Computed values

Compound, Space group, Case, Theory, Result
CoFeMn2V2Ti2, "P4mm, No. 99", -2% strain applied along the [001] axis, GGA-PBEsol, cell volume per atom 11.8 A^3/atom
ordered Mg0.75Zn0.25O, "Pm-3m, No. 221", -, PET-OMAD-S (machine-learned potential), polycrystalline shear modulus in the Voigt-Reuss-Hill approximation 113.5 GPa; Hill-averaged Young's modulus 279.3 GPa; E − E(P4/mmm) -3.34 meV atom⁻¹; ν (Hill average) 0.231; longitudinal sound speed in the polycrystalline material 8.548 km/s; transverse acoustic velocity v_T in polycrystalline form 5.059 km/s